[r2SCAN meta-GGA] monoclinic Zn₃Cu₈ (C2/m): interband ε_2 at 3 eV = 7.6, interband ε_2 at 5 eV = 6.0
[r2SCAN meta-GGA] tetragonal Pt₂Pd₃Rh (P4/mmm): interband ε_2 at 0.5 eV = 134, interband ε_2 at 0.75 eV = 79, interband ε_2 at 1 eV = 51, interband ε_2 at 1.25 eV = 39, interband ε_2 at 1.5 eV = 32, interband ε_2 at 2 eV = 21
[r²SCAN+rVV10] orthorhombic Bi₂RhMg₆ (Immm): interband ε_2 at 3 eV = 13, interband ε_2 at 5 eV = 6.1
[r2SCAN meta-GGA] Pd8Si2S (C2/m): interband ε_2 at 0.5 eV = 79, interband ε_2 at 0.75 eV = 39, interband ε_2 at 1 eV = 23, interband ε_2 at 1.25 eV = 22, interband ε_2 at 1.5 eV = 21, interband ε_2 at 2 eV = 19
[r2SCAN meta-GGA] cubic AuCu₄Tb (F-43m): interband ε_2 at 3 eV = 12, interband ε_2 at 5 eV = 7.6
[r2SCAN meta-GGA] cubic ZnAg₄La (F-43m): interband ε_2 at 0.5 eV = 46, interband ε_2 at 0.75 eV = 53, interband ε_2 at 1 eV = 37, interband ε_2 at 1.25 eV = 29, interband ε_2 at 1.5 eV = 39, interband ε_2 at 2 eV = 19
[r2SCAN meta-GGA] hexagonal Mg₁₅Sc (P-6m2): interband ε_2 at 3 eV = 4.6, interband ε_2 at 5 eV = 0.88
[r2SCAN meta-GGA] orthorhombic FeMn₃Ta₄ (Pmmm): interband ε_2 at 0.5 eV = 22, interband ε_2 at 0.75 eV = 18, interband ε_2 at 1 eV = 16, interband ε_2 at 1.25 eV = 21, interband ε_2 at 1.5 eV = 28, interband ε_2 at 2 eV = 33
[r2SCAN meta-GGA] hexagonal AgLaSi (P6₃/mmc): interband ε_2 at 0.5 eV = 3.2, interband ε_2 at 0.75 eV = 7.1, interband ε_2 at 1 eV = 30, interband ε_2 at 1.25 eV = 35, interband ε_2 at 1.5 eV = 25, interband ε_2 at 2 eV = 14
[r2SCAN meta-GGA] Ti4Ni2As3 (Amm2): interband ε_2 at 3 eV = 13, interband ε_2 at 5 eV = 10
[r²SCAN+rVV10] monoclinic Ag₂Sr₃As₄ (C2/m): interband ε_2 at 3 eV = 13, interband ε_2 at 5 eV = 5.7
[r²SCAN+rVV10] 1T-niobium disulfide (P-3m1): interband ε_2 at 0.5 eV = 1.4, interband ε_2 at 0.75 eV = 5.9, interband ε_2 at 1 eV = 12, interband ε_2 at 1.25 eV = 12, interband ε_2 at 1.5 eV = 10, interband ε_2 at 2 eV = 5.9
[r2SCAN meta-GGA] tetragonal Ag₄YSr₃ (P4/mmm): interband ε_2 at 3 eV = 6.4, interband ε_2 at 5 eV = 3.8
[r²SCAN+rVV10] monoclinic Bi₄PtIr (P2/m): interband ε_2 at 3 eV = 14, interband ε_2 at 5 eV = 5.8
[r2SCAN meta-GGA] orthorhombic ordered SrGe₀.₂₅Si₀.₇₅ (Pmm2): interband ε_2 at 0.5 eV = 11, interband ε_2 at 0.75 eV = 10, interband ε_2 at 1 eV = 13, interband ε_2 at 1.25 eV = 6.1, interband ε_2 at 1.5 eV = 5.4, interband ε_2 at 2 eV = 8.0
[r2SCAN meta-GGA] hexagonal Pd₆CaAs₄ (P-6m2): interband ε_2 at 0.5 eV = 89, interband ε_2 at 0.75 eV = 59, interband ε_2 at 1 eV = 42, interband ε_2 at 1.25 eV = 28, interband ε_2 at 1.5 eV = 20, interband ε_2 at 2 eV = 13